Task: estimate the PET-OMat-S (machine-learned potential) result for Sc5In4Ge (space group #123) ((110) plane strained biaxially by -1.5%).
Answer: energy relative to the unstrained cell 3.709 meV/atom and mean in-plane stress, positive in tension -1.818 GPa

Task: estimate the HSEsol result for W2VTaS8 (space group #44).
Answer: net magnetic moment 0.16 μB/atom

Q: What does hybrid DFT (HSE06) give for Fe3Co6Ni2Pd4 (space group #8) (Cm chemical order, 33% hetero-pairs) (remark: doubtful: the cells may be in different spin or electronic states, so their differences needn't come from the stated change)?
A: The density of states within about 0.4 eV of the Fermi level is 0.359 states/eV per atom and the spin polarisation near the Fermi level is -37.22 %.

Task: estimate the PET-MAD-S 1.6 (machine-learned potential) result for CaGaSn (space group P63/mmc) (at 1 GPa).
Answer: volume 25.0 Å³/atom

Q: What does PET-MAD-S 1.6 (machine-learned potential) give for Ba2NiPtRu2Ge4 (space group P-4m2)?
A: The volume is 21.6 Å³/atom.

Task: estimate the DFT-PBEsol result for La3Pt3InGaSn (space group #6) ((100) plane strained biaxially by -3%).
Answer: calculated band gap 0.00 eV

Q: What does DFT (r2SCAN) give for Hf2FeIr2CoGa2 (space group #115) (remark: doubtful; without LO-TO splitting)?
A: The highest zone-center phonon frequency is 217 cm-1.

Task: estimate the DFT-PBEsol result for CaIn2O4 (space group I4/mmm) (remark: doubtful: the cell is unstable against strain in DFT).
Answer: elastic constant C11 237.8 GPa, elastic constant C12 43.44 GPa, elastic constant C13 87.00 GPa, elastic constant C33 335.9 GPa and elastic constant C44 -10.09 GPa

Task: estimate the GAM result for La3Pt2CuIn3 (space group #189).
Answer: density of states within about 0.2 eV of the Fermi level 0.637 states/eV per atom

Q: What does rMS-RPBEl give for Tl2NbSCl5 (space group #107) (remark: doubtful: it relaxed to a cell whose proportions differ from the given one's by over 8%)?
A: The calculated smallest direct gap is 2.277 eV.

Task: estimate the HISS result for C14H18Ag2Cl4N2 (space group #12) ((001) plane strained biaxially by -1.5%).
Answer: calculated band gap 1.63 eV

Task: estimate the DFT (r2SCAN) result for SrCaAsN (space group Cmcm).
Answer: density of states within about 0.2 eV of the Fermi level 0.359 states/eV per atom